Simulation summary

[transition-state theory on optB88-vdW//r2SCAN+rVV10] Cu2O(100) with 5.6 bridging OH per 100 Å² (model for the native oxide on copper), reaction [C2H3O2]* + MoCl5 → Cl* + [C2H3O2]MoCl4* at a full inhibitor layer of acetic acid (bound by AcOH + OH* → C2H3O2* + H2O; 5.6 per nm²), 1.43 nm² supercell, gas pressure 10 Pa (remark: not checked against measurements; from a constrained structure, not a true saddle; its electronic state is in doubt; the product can fall back, so it assumes a further step that takes 1 s; the top may be a constrained point on the way into the layer; with estimated vibrations): base-10 logarithm of the per-site net rate in s⁻¹ at 250 °C, assuming no competing reactions = -6.1, base-10 logarithm of the per-site net rate in s⁻¹ at 400 °C, assuming no competing reactions = -7.7, base-10 logarithm of the per-site net rate in s⁻¹ at 550 °C, assuming no competing reactions = -8.6
[harmonic transition-state theory on r2SCAN+rVV10//rev-vdW-DF2] CCHCHCC(C)O(a) → CHCHCC(C)O(a) + C(a) on the iridium (211) surface (remark: the same calculation in rev-vdW-DF2 missed its lab check on barriers): log10 of the forward rate constant in s⁻¹ at 200 °C = 1.1, log10 of the forward rate constant in s⁻¹ at 300 °C = 3.3, log10 of the forward rate constant in s⁻¹ at 400 °C = 4.8, log₁₀(k_−1/s⁻¹), reverse step, per site with θ = 1 for each reacting adsorbate, T = 300 °C = 1.9
[r2SCAN+rVV10 on rescaled r2SCAN geometries] Pd2Si (P-62m), N trapped at a vacancy of Si, the lowest of the inequivalent Si sites, N next to 1 Si and 3 Pd, host Si displaced off the lattice sites, including the vacancy's formation, N taken from N2 gas, removed Si referred to the pure element (remark: not checked against measurements; the whole cell distorts, so it may depend much on the cell's size): dissolution energy neglecting zero-point vibrations = 3.73 eV, energy of solution corrected for zero-point vibrations using r2SCAN frequencies = 3.73 eV
[RPBE//rev-vdW-DF2] an adlayer of NO on N/Ti-terminated TiN(100), 1.07 nm² cell (remark: not checked against measurements): mean energy of adsorption per adsorbed species at 0.9 nm⁻² (more negative = stronger binding, zero = unbound) = -1.25 eV, mean energy of adsorption per adsorbed species at 3.7 nm⁻² (more negative = stronger binding, zero = unbound) = -1.17 eV, mean energy of adsorption per adsorbed species at 7.5 nm⁻² (more negative = stronger binding, zero = unbound) = -1.07 eV, mean energy of adsorption per adsorbed species at 9.3 nm⁻² (more negative = stronger binding, zero = unbound) = -1.05 eV, mean energy of adsorption per adsorbed species at 11.2 nm⁻² (more negative = stronger binding, zero = unbound) = -1.04 eV, mean energy of adsorption per adsorbed species at 15.8 nm⁻² (more negative = stronger binding, zero = unbound) = -0.63 eV
[PBEsol on HSE06 geometries] quartz (silica) (P3_221, #154), pair made of silicon-site arsenic and silicon-site arsenic (As_Si–As_Si), charge +1, spin 1/2, about C1 symmetry, nucleus: O with 2 As at 1.68 to 2.00 Å, 2.0 Å from the atom with the most spin (remark: this charge is never the stable one): ¹⁷O hyperfine coupling (Axx + Ayy + Azz)/3 = -131 MHz, anisotropic ¹⁷O hyperfine coupling constant b (A∥ = a + 2b) = -39.7 MHz, ¹⁷O quadrupole coupling constant = -7.92 MHz, spin density integrated over the atom's Voronoi cell = 0.251 electrons
[r2SCAN+rVV10] slab model of the monoclinic ZrO2 (-111) surface (P21/c, free-standing, 2 cation layers), surface oxygen replaced by fluorine (2 F per O), 4 O exchanged per side per 44 Å² (remark: not checked against measurements; it may have no barrier to the lower form; only metastable; the k-mesh can miss a band edge): ionization potential (IP) at the face with the higher vacuum level = 9.73 eV, surface ionization potential on the side where the vacuum level lies lower = 9.66 eV, depth of the conduction band minimum below the higher of the two surface vacuum levels = 4.72 eV, EEA on the low-vacuum-level side of the slab = 4.66 eV, calculated energy band gap (counting any surface states) = 5.0 eV
[r2SCAN-D4//ωB97X-D3(BJ)] the product complex of the gas-phase ligand exchange Ir(acac)(CO)2 + Zn(C2H5)2 → Ir(C2H5)(CO)2 + Zn(C2H5)(acac), singlet; acac: acetylacetonate (remark: not checked against measurements): H(298 K) − ΣH(free reactants, 298 K) = -48.2 kJ/mol
[HSE06 on r2SCAN geometries] amorphous InGaZnO4, In atom (bonded to 6 O; 3.94 Å from the defect) at an O vacancy holding one H (charge +1; as H on metal; the missing O was bonded to 1 In and 3 Zn; nearest metals Zn at 1.9 Å, Zn at 2.0 Å, In at 2.0 Å, Zn at 2.8 Å and Zn at 3.3 Å) (remark: such values missed their lab check, which had only other elements; a learned potential made the glass; includes a lasting rearrangement of the glass): ¹¹⁵In C_Q = -108 MHz
[r2SCAN meta-GGA] interstitially incorporated Ru in amorphous MgSiO3, charge state q = +3, lowest-energy site per supercell, averaged over supercells (remark: this method missed its lab check; a learned potential made the glass): nearest-neighbor distance of Ru = 1.99 Å
[ωB97M-V//ωB97X-D3(BJ)] MoOBr2⁺ → Br⁺ + MoOBr in the gas phase (remark: not checked against measurements): D(0 K) = 6.29 eV
[PBEsol + dilute-defect thermodynamics with r2SCAN vibrations] ditantalum silicide (Ta2Si) (I4/mcm, #140), silicon on the tantalum site (Si_Ta) (remark: not checked against measurements): log10 of the equilibrium defect concentration per lattice site at 400 °C in the stoichiometric crystal = -17.4, log10 ceq (per lattice site) at 400 °C, Si-rich by 0.2 at.% = -2.7, log10 ceq (per lattice site) at 400 °C, Ta-rich by 0.2 at.% = -37.2
[HSE06 hybrid DFT] H substituting for O in a W(110)/monoclinic HfO2(010)/W(110) stack, site coordinated to 1 Hf and 2 W, 1.5 Å from the electrode's surface plane at interface 1, 9.4×10¹³ cm⁻² (remark: one site in one model; includes another atom's leaving its site; only its sign was checked against measurements): ΔΦe, positive for increasing effective work function = -0.04 eV
[r2SCAN+rVV10] Sc-doped m-HfO2 (P21/c), 18.8 cat% Sc, with 4.69% compensating O vacancies, cell and ions relaxed to zero stress, single Hf26Sc6O61 SQS cell (remark: not checked against measurements): short lattice constant of the pseudocubic cell = 5.120 Å, second-longest pseudocubic lattice parameter = 5.151 Å, longest pseudocubic lattice parameter = 5.260 Å
[r2SCAN+rVV10] BH3 adsorbed on bare NiSi(010), in the setting Pnma, whose b is the shortest axis, coverage 0.89 per nm², intact (remark: the thin slab distorts; the surface is metastable, as it has a lower form): deformation energy of the surface = 0.14 eV, adsorbate deformation energy = 1.28 eV, interaction energy between the distorted adsorbate and distorted surface = -3.47 eV, change in nonlocal dispersion energy on adsorption = -0.16 eV, zero-point vibrational energy difference upon adsorption = 0.07 eV, ω_max of the adsorbate (harmonic) = 2597 1/cm
[r2SCAN-D4//ωB97X-D3(BJ)] SnCl3⁻ + NH2⁺ ion-pair channel of gas-phase SnCl3(NH2) under electron impact (remark: not checked against measurements): thermochemical threshold Eth(0 K) = 9.88 eV
[r2SCAN + a Boltzmann size-effect model] cuprostibite (dicopper antimonide), (110)-oriented single crystal, current direction [1-10], completely diffuse boundary scattering at the surfaces (remark: not checked against measurements; its bulk resistivity comes from a calculation that missed its lab check): resistivity at 295 K for a film thickness of 5 nm = 17.7 μΩ-cm, resistivity at 295 K for a film thickness of 10 nm = 13.3 μΩ-cm, resistivity at 295 K for a film thickness of 20 nm = 10.9 μΩ-cm